Simulation summary

compound	symmetry	case	functional	remark	result	experiment
Cd2SiGePAs3	P1	-	HSE06	-	theoretical minimum direct band gap 1.268 eV	-
CsMgSb	P4/nmm, tetragonal	-	PET-OMat-S+D3(BJ) (machine-learned potential)	-	min. optical phonon freq. at Γ (imag. as negative) 53.75 cm-1; mean phonon thermal conductivity κ_ph at a temperature of 300 K 2.214 W/mK; κ_L perpendicular to c at 300 K 2.851 W/mK; c-axis component of the lattice thermal conductivity tensor at 300 K 0.942 W/mK; lattice thermal conductivity (κ_xx + κ_yy + κ_zz)/3 at 300 K with one isotope per element 2.248 W/mK	-
SrAu	R-3m	-	vdW-DF3-opt2	-	theoretical bandgap energy 0.00 eV	-
Au3Ni3Pd2	C222, orthorhombic	-	optPBE-vdW	-	theoretical bandgap energy 0.00 eV	-
ordered Ga0.5Al0.5N	Pmmn, orthorhombic	ε_biax = -2% in the (100) plane	r²SCAN	-	E_strain 15.23 meV per atom; avg. in-plane stress (+ = tension) -13.95 GPa	-
AlSn3Sr	I4mm, tetragonal	-	PBEsol	-	min. optical phonon freq. at Γ (imag. as negative) 47.86 cm-1	-
Co3Si	P63/mmc, hexagonal	-	HSE06	without LO-TO splitting	ω_max(Γ) 368 cm-1	-
Pb3GeS4	Amm2	-	MACE-MPA-0 (machine-learned potential)	without LO-TO splitting	ω_max(Γ) 270 cm-1	-
LuCuO2	P63/mmc	-	r²SCAN	-	mass density 7.762 g/cc; nearest-neighbor distance averaged over all atoms 1.919 Å; lattice parameter a 3.427 Å; c-axis lattice parameter 11.38 Å; ⟨d⟩ from the Lu site to its 6 NNs 2.231 Å	-
CoLaNiP2	I-4m2, tetragonal	+2% (001) biaxial strain, out-of-plane dimension fixed	r²SCAN	-	min. optical phonon freq. at Γ (imag. as negative) 104.2 cm-1	-
Ag5SbZr	P4/mmm, tetragonal	-	HSE06	-	formation energy 0.20 eV/atom	-
ferroelectric lithium metaniobate	R3c, rhombohedral	ε_biax = -0.5% in the (11-20) plane	GW (G0W0@HSE06)	-	theoretical minimum direct band gap 5.704 eV	unstrained LiNbO3 (R3c): smallest direct gap 4.3 eV (single crystal, 298 K, direct transition)
CdHgTe3Zn	P3m1, trigonal	-	PET-MAD-S 1.6 (machine-learned potential)	without LO-TO splitting	ω_max(Γ) 177 cm-1	-
HgPb5Te6	C2/m, monoclinic	-	SCAN	-	cell volume per atom 33.2 Å3/atom	-
PdAg	P-6m2	-	PBEsol+DMFT	-	largest local d moment surviving at long times in the paramagnet 0.033 μB; max. d-shell μ_inst 0.601 μB; mass enhancement factor 1.046	-
Ag2S2Sr	I41/amd, tetragonal	uniaxial strain ∥ [110]: +1%	PBEsol	-	cell volume per atom 23.0 Å3/atom	-
Nb4Rh4Sn3Sb	P-43m	+1% biaxial strain in the (111) plane	r²SCAN	-	min. optical phonon freq. at Γ (imag. as negative) 70.58 cm-1	-
AlIn3P3Sb	Pmm2, orthorhombic	ε_biax = +3% in the (100) plane	r²SCAN	-	E_strain 18.79 meV per atom; avg. in-plane stress (+ = tension) 3.677 GPa	-
Br3ClGeRb2	Immm, orthorhombic	-	MACE-MPA-0 (machine-learned potential)	-	K_0 16 GPa	-
Li7TaO6	R3	+2.4% biaxial strain in the (0001) plane, other dimensions held	PBEsol	-	E_strain 6.930 meV per atom; avg. in-plane stress (+ = tension) 4.768 GPa	-
Au2MgTa	I4/mmm, tetragonal	lattice parameters set to MgTaIr2 values	PBEsol	-	density of electronic states g(E) within roughly 0.2 eV on either side of the Fermi level 0.519 states/eV per atom; mean Fermi speed 5.251 10⁵ m/s; free-carrier plasma energy averaged over all directions 5.335 eV; Drude plasma frequency for light polarized in the basal plane 5.633 eV; bare c-axis plasma frequency ω_p,c 4.680 eV; direction-averaged ρλ 10.19 10⁻¹⁶ Ω m²	-
CaMgAgAlS4	I-4	-	PBEsol	-	orientationally averaged effective hole mass (harmonic average) 1.930 m_0; Hill-averaged shear modulus G_H 11.87 GPa; aggregate Young's modulus Y (VRH) 33.33 GPa; frequency of the highest optical mode at Γ in the computed cell 419.9 cm-1; Mg2AgAlS4–Ca2AgAlS4 mixing energy (I-42m endmembers as reference) -2.832 meV per atom; Hill-averaged Poisson ratio 0.404	-
C4CrSi2W	P3m1, trigonal	-	SevenNet-0 (machine-learned potential)	-	cell volume per atom 11.0 Å3/atom	-
TlHCl2	R-3m	-	PBEsol	-	theoretical minimum direct band gap 4.048 eV	-
silicon monophosphide	R-3m, rhombohedral	ε_biax = +1% in the (0001) plane	r2SCAN+rVV10	-	E_strain 2.685 meV per atom; avg. in-plane stress (+ = tension) 2.091 GPa	-
F7RbSc2	Cmmm, orthorhombic	-	r²SCAN	-	formation energy -4.07 eV/atom	-
CuRhTi	C2/c, monoclinic	ε_biax = +4.5% in the (010) plane	BLYP	-	cell volume per atom 15.7 Å3/atom	-
Zn3TiRh4	P4/mmm	-	PBEsol	-	C33 287.3 GPa; C44 109.6 GPa; Hill-averaged Poisson ratio 0.318; v_L (polycrystal) 5.643 km/s; shear sound speed (polycrystalline) 2.918 km/s; Debye characteristic temperature from elastic data 410.0 K	-
zinc blende calcium monoselenide	-	-	AFQMC	-	cohesive energy per atom 4.165 eV/atom	CaSe (Fm-3m): cohesive energy 191 kcal/mol (298 K)
InNiRhSc	F-43m, cubic	-	PET-OMat-S (machine-learned potential)	-	cell volume per atom 16.3 Å3/atom	-
Ni2O7PTa	Cm, monoclinic	-	HISS	not the ground state; doubtful	orientationally averaged effective hole mass (harmonic average) 3.746 m_0	-
Ga2NiRh3	P-3m1, trigonal	-	vdW-DF2	doubtful: it includes the strain energy of another functional's geometry	formation energy -0.20 eV/atom	-